Simulation summary

ωB97X-D3(BJ) predicts that gaseous BCl2(NiPr2)⁺ (doublet, cation of: dichloro(diisopropylamino)borane) has a Hirshfeld charge on the B atom of 0.21 e, a Hirshfeld charge on each Cl atom of 0.04 e, a Hirshfeld charge on the diisopropylamido ligand of 0.70 e, a Hirshfeld spin population on the B atom of 0.03, a Hirshfeld spin population on each Cl atom of 0.03 and a Hirshfeld spin population on the diisopropylamido ligand of 0.91. ωB97X-D3(BJ) predicts that gaseous BMe2(NiPr2) (name: (diisopropylamino)dimethylborane) has a Hirshfeld charge on the B atom of 0.16 e, a Hirshfeld charge on each methyl ligand of -0.09 e and a Hirshfeld charge on the diisopropylamido ligand of 0.02 e.